First-principles data

Crystal	Theory	Phonon free energy F_ph(50 K) [meV atom⁻¹]	Phonon free energy F_ph(100 K) [meV atom⁻¹]	Phonon free energy F_ph(200 K) [meV atom⁻¹]	Phonon free energy F_ph(298 K) [meV atom⁻¹]	Phonon free energy F_ph(600 K) [meV atom⁻¹]	Phonon free energy F_ph(1000 K) [meV atom⁻¹]
anti-Ruddlesden–Popper Ca4As2O	r²SCAN	35	31	13	-15	-143	-373